Calculated properties

crystal	space group	system	method	remark	result
(101) face of low-cristobalite SiO$_{2}$ carrying 4.9 F atoms per nm²	-	recoil ejection of SiF from the surface, kick 50° from the outward normal at a random open azimuth to the group SiF as a whole, which has 3 Si-O bonds to the surface and whose Si lies 1.45 Å below the highest atom, 1.63 nm² cell at 0 K, one trajectory after a recoil of 29.55 eV	r²SCAN molecular dynamics	-	maximum magnitude of the restoring force acting on the outgoing SiF 9.38 eV/Å; vertical displacement of SiF at maximum force 0.66 angstrom; polar emission angle of SiF on clearing the surface 68 deg; surface-parallel component of the SiF translational energy at escape 7.76 eV; rotational and vibrational kinetic energy of SiF on leaving the surface 0.10 eV; lattice kinetic energy as the departing SiF clears the slab 3.16 eV
HfN	Fm-3m	in shear on (111) along [11-2], other stresses relaxed	r2SCAN	-	normal strain ε$_{n}$ across the shear plane at γ = 21% 4.1 %; normal strain ε$_{n}$ across the shear plane at γ = 24.5% 5.4 %
gas-phase dissociative electron attachment e⁻ + Hf(NMe2)3(OSiH3) → Hf(NMe2)3⁻ + SiH3O	-	-	PBE0-D3(BJ)//ωB97X-D3(BJ)	not checked against measurements	0 K thermochemical threshold energy 5.87 eV
gas-phase dissociative electron attachment e⁻ + MgCp(iPr) → MgCp + iPr⁻	-	-	CCSD(T)//ωB97X-D3(BJ)	not checked against measurements	0 K thermochemical threshold energy 2.50 eV
amorphous 1:3:2 indium-gallium-zinc oxide	-	In atom (bonded to 5 O; to 6 O without the defect; 2.44 Å from the defect) at an O vacancy with one H 2.1 Å away (charge -1; as H on metal; the missing O was bonded to 1 In, 1 Ga and 1 Zn; the metals nearest to the vacant site are Zn at 1.5 Å, Ga at 1.6 Å, In at 2.4 Å, Ga at 3.1 Å and Zn at 3.3 Å)	r2SCAN	such values missed their lab check, which had only other elements; a learned potential made the glass; the structure isn't a minimum in HSE06; metals trap two of the electrons, and in HSE06 such forms are almost never as stable as charge +1	¹¹⁵In C_Q -203 MHz; electric field gradient asymmetry parameter 0.50
conversion of adsorbed Co(CH$_{2}$CHCH$_{2}$)(CO)$_{3}$ and adsorbed oxygen into adsorbed Co(CO)$_{3}$ and adsorbed CH$_{2}$CHCH$_{2}$O on Co(0001)	-	-	harmonic transition-state theory on r²SCAN+rVV10//rev-vdW-DF2	the same calculation in rev-vdW-DF2 missed its lab check on barriers; a ligand is bound by another atom than usual; its magnetic state may differ from rev-vdW-DF2's; only an estimate, as no saddle converged	log10 of the forward rate constant in s⁻¹ at 200 °C, per site at unit coverages -2.2; log10 of the forward rate constant in s⁻¹ at 300 °C, per site at unit coverages 0.5; log10 of the forward rate constant in s⁻¹ at 400 °C, per site at unit coverages 2.4; log10 of the backward rate constant in site⁻¹ s⁻¹ at 300 °C and unit coverages 0.3
intermediate complex in the ligand exchange Nb(CH3O)5 + AlCl3 → Nb(CH3O)4Cl + Al(CH3O)Cl2 in the gas phase	-	singlet, with both the old and the new bonds	ωB97M-V//ωB97X-D3(BJ)	not checked against measurements	H$_{rel}$ (298 K, separated reactants as zero) -211.9 kJ/mol
HfZrO$_{4}$	Pc	aluminum substituting for zirconium, net spin 2 μB at charge +1 and 1 μB at charge 0	HISS	the same atoms are lower as another defect; such values missed their lab check	classical (Franck-Condon) emission energy for radiative electron capture at charge +1 3.95 eV
Aurivillius-phase SrBi$_{2}$Ta$_{2}$O$_{9}$	Cmc2$_{1}$	carbon substituting for tantalum	DD-RSH-CAM	this method missed its lab check	(3+/2+) level relative to the valence band maximum 1.60 eV; (3+/2+) level's depth below the conduction band minimum 2.83 eV; (2+/-) level relative to the valence band maximum 1.66 eV; (2+/-) level's depth below the conduction band minimum 2.78 eV
the gas-phase dissociation Hf(SiH3)(NMe2)3 → Hf(SiH3)(NMe2)2 + NMe2	-	-	PBE0-D3(BJ)//ωB97X-D3(BJ)	not checked against measurements	bond dissociation energy D_0 4.23 eV
gallium zinc oxide (amorphous, 2 Ga per 1 Zn)	-	O atom (of a hydroxyl; neighbours Ga at 1.92 Å (which has 4 O), Ga at 1.94 Å (5 O); H at 0.990 Å; 0.99 Å from the defect) at interstitial H (charge +1; as a hydroxyl; nearest metals Ga at 2.4 Å, Ga at 2.4 Å, Ga at 2.6 Å, Ga at 2.9 Å and Ga at 2.9 Å), 1 eV broadening, energy scale calibrated to ZnO's measured peak	r²SCAN with half a core hole	such values missed their lab check; a learned potential made the glass; includes a lasting rearrangement of the glass	leading-edge position of the O K-edge XAS at σ$_{abs}$ = 0.25 Mb 534.36 eV; center of mass of the O K-edge XAS spectrum between 528 and 548 eV 540.42 eV; E$_{peak}$ of the O K-edge absorption (single peak) 540.7 eV
zinc blende InP	F$\bar{4}$3m	silver substituting for indium, net spin 2 μB at charge 0 and 1 μB at charge -1	HSE06	such values missed their lab check	Franck–Condon shift d$_{FC}$ in charge state 0, from the geometry of charge state -1 0.11 eV; Huang–Rhys factor S for relaxation in charge state 0 from the geometry of charge state -1 7.6; energy of the effective phonon mode at charge 0, 1D configuration coordinate for the 0/-1 transition 11 meV; Franck–Condon shift d$_{FC}$ in charge state -1, from the geometry of charge state 0 0.12 eV; Huang–Rhys factor S for relaxation in charge state -1 from the geometry of charge state 0 8.3; energy of the effective phonon mode at charge -1, 1D configuration coordinate for the 0/-1 transition 12 meV
rearranged form of fluorinated α-Al2O3(1-102), with terminal F and bridging F, after replacing 0.8 O per nm² by 2 F each	-	removal of one surface atom as AlF3(g), 1.22 nm² cell	HSE06//r²SCAN+rVV10	not checked against measurements; a rebuilt layer, which a real surface needn't reach; an upper bound	removal energy at the easiest site found, with any ligands taken from the surface 2.72 eV
β-Si$_{3}$N$_{4}$	P6$_{3}$/m	complex formed by oxygen at an interstitial site and oxygen substituting for nitrogen, on the N site with 3 Si neighbours at a mean 1.73 Å, net spin 1 μB at charge 0 and 0 μB at charge -1	DD-r²SCAN + one-dimensional multiphonon theory with HSE06 coupling	from an extrapolated curve; near or past the s-wave limit, so it only shows fast capture; such values missed their lab check badly, and real capture can be far faster	hole capture cross section by direct multiphonon emission at 300 K for the defect in charge state -1 2.2e-13 cm²
amorphous 3:2:1 indium-gallium-zinc oxide	-	Zn atom (neighbours O at 2.03, 2.05, 2.07, 2.29 and 2.31 Å; H at 1.69 Å; nearest metal Zn at 2.77 Å; 1.69 Å from the defect) at an O vacancy holding one H (charge -1; as H on metal; the missing O was bonded to 1 In, 2 Ga and 1 Zn; nearest metals Ga at 1.8 Å, In at 1.9 Å, Ga at 2.3 Å, Zn at 2.3 Å and Ga at 3.5 Å)	LAK ΔSCF on r²SCAN geometries	not checked against measurements; a learned potential made the glass; metals trap two of the electrons, and in HSE06 such forms are almost never as stable as charge +1; without the cell's charged background, about 0.2 eV higher per unit of positive charge	XPS chemical shift ΔE$_{b}$ of the Zn 2p level relative to its mean in the defect-free film -0.12 eV
zinc blende GaSb	F$\bar{4}$3m	gallium on the antimony site, in its lowest form at each charge	HSE06	the spin is unsure; a charge isn't stable at this strain; not checked against measurements	formation energy relative to the unstrained crystal at +2% biaxial strain in the (001) plane, most stable orientation, defect charge 0 -38 meV
rutile SnO$_{2}$	P4$_{2}$/mnm	mercury substituting for tin, in its lowest form at each charge	DD-r²SCAN	the supercell may bias an open shell's anisotropy; not checked against measurements	biaxial strain coefficient of the formation energy ((001) plane, tensile strain positive) in charge state -1, Fermi energy at the valence-band maximum -72 meV/%; formation energy strain slope, uniaxial tension ∥ [100], q = -1, E$_{F}$ − E$_{VBM}$ = 0 -14 meV/%
Si(111) surface with each topmost Si atom bonded to one H atom	-	etch step (*Si)3Si(CH3) + H2O(g) → (*Si)2Si(CH3)(OH) + *SiH (H2O breaking the Si-Si back bond), 1.15 nm² cell	HSE06-D3(BJ)//r²SCAN+rVV10	its k-points omit Γ, so the gap may be too wide	calculated thin-slab energy gap before the reaction step, taking surface states into account 1.85 eV; energy of the highest occupied state of the initial slab, referenced to vacuum -5.12 eV; E$_{LUMO}$ (slab, before reaction, vs. vacuum) -3.27 eV; calculated thin-slab band gap including surface states at the transition state 1.53 eV; calculated post-reaction thin-slab bandgap (products adsorbed, surface states included) 1.92 eV
Ni$_{3}$Si	Pm$\bar{3}$m	antisite disorder, long-range order parameter 0.74, where 1 is ordered and 0 random, begun with parallel moments, atoms at rest, averaged over directions	PBEsol + Kubo-Greenwood	not checked against measurements; unreliable and perhaps mostly an artifact, as the method gives even the perfect crystal a sizable resistivity; the host has few or slow carriers, so it may be off severalfold	spin-resolved residual resistivity for spin aligned with the starting magnetization 250 micro-ohm cm; spin-resolved residual resistivity for spin opposite to the starting magnetization 260 micro-ohm cm
amorphous Al3O3N	-	reaction Al-O + HBr → Al-Br + H-O of one molecule with one Al-O bond, at one 1.76 Å bond picked as typical, with the attacked Al bonded to 2 O and 2 N, and the leaving O to 3 Al at angles of 93° and 137° to the bond	r²SCAN on r²SCAN+rVV10 geometries	barely checked against measurements; a learned potential made the glass; other bonds change too; probably about 0.2 eV too low, to judge by coupled cluster on molecules; the search is unsure in glasses with a metal; the attacked bond doesn't fully break	reaction barrier measured from the free molecule and the empty glass 5.13 eV; E$_{TS}$ − E(lowest state of the molecule beside the bond) 0.19 eV
ZnTe (F-43m) with Li on 1.56% of the Zn sites (2.8×10²⁰ cm⁻³)	-	periodic array of neutral dopants, at the undoped r2SCAN+rVV10 lattice, no spin-orbit coupling	LAK on r²SCAN geometries	not checked against measurements	root-mean-square matrix element for hole scattering by dopants, multiplied by the cell volume, at wavevector transfer 0.45 Å⁻¹ and 0.14 eV from the band edge 19 eV Å³
hydroxyl-covered monoclinic HfO$_{2}$(001) with a bridging OH density of 7.6 × 10¹⁴ cm⁻²	-	surface O atom (bonded to 2 Hf, and to Ta of the adsorbate; 0.2 Å below the adsorbate-free surface's top heavy atom) beside the adsorbed product of the step O-H* + Ta(NMe2)5 → O-Ta(NMe2)4* + HNMe2, coverage 0.95 per nm²	r²SCAN+rVV10	the product may have lower forms	d$_{min}$(O–Hf) 2.09 angstrom; O-Hf bond length (max) 2.16 angstrom; d(O–Ta_ads) 2.07 angstrom
boron-doped amorphous silica (4 B per 15 Si, Si$_{30}$B$_{8}$O$_{72}$ supercell)	-	reaction B-O + HCl → B-Cl + H-O of one molecule with one B-O bond, lowest found in a search over such bonds	r²SCAN on r²SCAN+rVV10 geometries	the same calculation in r2SCAN+rVV10 missed its lab check on reaction energies; the glass is a bond-switching model	E(product) − E(empty glass) − E(free molecule) -0.20 eV
SrF$_{2}$(111)	-	reaction SrBr* + F* + HBr(g) → SrBr2* + HF(g) at a top Sr atom (originally bonded to 7 F), 1.29 nm² cell	ωB97M-V//r²SCAN+rVV10	not checked against measurements; a state may be metastable	ligand-uptake reaction energy -0.20 eV
thermal ALD of PtSi on Si-terminated PtSi(011) (axes b < a < c) from Pt(CH3)2(cod), then SiH3CH3	-	doses: 10 Pa for 2 s then 100 Pa for 10 s, with 5 s purges, cod: 1,5-cyclooctadiene	a mean-field microkinetic model on optB88-vdW//rev-vdW-DF2 (worse than guessing on published processes)	this model missed its lab check; growth from the precursor alone may be false; the model has no sink for the precursor's carbon, so any that stays limits growth; saturation is unsure, as dense layers rebuild the surface; no growth of PtSi; that may be false, as this functional puts deposition too far uphill	net number of Pt atoms deposited per unit area per cycle at 100 °C 0.00 atoms/nm²; net number of Si atoms deposited per unit area per cycle at 100 °C 0.00 atoms/nm²; net number of Pt atoms deposited per unit area per cycle at 200 °C 0.00 atoms/nm²; net number of Si atoms deposited per unit area per cycle at 200 °C 0.00 atoms/nm²
reaction Al(C2H5)2(acac)* → Al(C2H5)(acac)* + C2H5* on Al/Cu-terminated θ-CuAl2(101)	-	acac: acetylacetonate	r²SCAN+rVV10//rev-vdW-DF2	the same calculation in rev-vdW-DF2 missed its lab check; the saddle has no imaginary mode on a rigid slab; the surface itself rearranges; the barrier may be too low, as DFT didn't follow the whole path; the barrier may be far too high, as the path may not begin at the reactant's lowest pose	activation barrier relative to the adsorbed reactant 1.05 eV; energy of the activated complex relative to the reactant in the gas phase -0.33 eV
bare Pt(111) surface	-	Mo atom (in C5MoO5; bonded to 4 C and O, and to 2 Pt of the surface) of reacted Mo(CO)6 (split into C5MoO5 (on Pt) and CO (on Pt)), coverage 0.94 per nm²	RPBE ΔSCF on r²SCAN+rVV10 geometries	its lab check passed, but had no case like this; its calibration, in a metal, may not carry over; other products may be lower; less sure for a transition metal in a compound	Mo 3d5/2 core-level binding energy (CLBE, Fermi-level reference, aligned to one measured peak) 227.72 eV
second transition state in the aqueous cleavage of the Si-O bond of Si(CH3)(OH)2-OSiH3 (a cluster model of a low-k organosilicate) by acid hydrolysis with H3O⁺	-	4 further explicit waters, etchant at 1 mol/L, associative path; at this point: Si-O breaks and H transfer	ωB97M-V/SMD//B3LYP-D4	-	WBI of the Si–O bond to the leaving group 0.28; charge of the central Si in Knizia's intrinsic atomic orbital scheme 1.79 e; IAO atomic charge on the departing O atom -0.85 e
gaseous Ta(OH)2	-	name: dihydroxotantalum	G0W0@ωB97X-D3(BJ)//ωB97X-D3(BJ)	not checked against measurements; a ground state's spin is unsure	BE of occupied level 7 (levels counted from the highest, degeneracies grouped) 18.8 eV; BE of occupied level 8 (levels counted from the highest, degeneracies grouped) 30.3 eV; BE of occupied level 9 (levels counted from the highest, degeneracies grouped) 31.2 eV
monoclinic ZrO2	P21/c	Ca on Zr's site next to Ti on Zr's site, charge -1, spin 1/2, about C1 symmetry, nucleus: O with 1 Ti at 1.86 Å, 1 Zr at 2.14 Å and 1 Ca at 2.56 Å, 2.17 Å from the atom with the most spin	DD-PBE0 on HSE06 geometries	this charge is never the stable one	a$_{iso}$(¹⁷O) -46.9 MHz; ¹⁷O anisotropic hfi parameter (A∥ − a)/2 -62.2 MHz; electric quadrupole interaction constant eQV_zz/h of O-17 -5.99 MHz; Voronoi spin population of the atom 0.391 electrons
bixbyite In2O3	Ia-3	C on O's site next to Mo on In's site, in its lowest form at each charge	HSE06	not checked against measurements	lowest (most negative or least positive) strain derivative of the formation energy among defect orientations, (001) biaxial tension, charge state +3, Fermi level at the valence band maximum -111 meV/%; biaxial strain coefficient of the defect formation energy ((001) plane, tensile positive), highest value over all orientations, charge state +3, Fermi energy at the valence-band edge 19 meV/%; minimum ∂E$_{form}$/∂ε over orientations, uniaxial tension along [110] with lateral relaxation, charge state +3, Fermi level at E$_{v}$ -68 meV/%; maximum strain derivative of the defect formation energy over orientations, uniaxial tension along [110], charge state +3, Fermi level at the VBM 18 meV/%
fluorine interstitial in melt-quenched amorphous InGaZnO$_{4}$ (270 K/ps)	-	-	HISS	a learned potential made the glass; not checked against measurements; a lower hop is often missed; one hop doesn't show how mobile it is	standard deviation over sites of the lowest single-hop barrier for F migration, charge -1 0.58 eV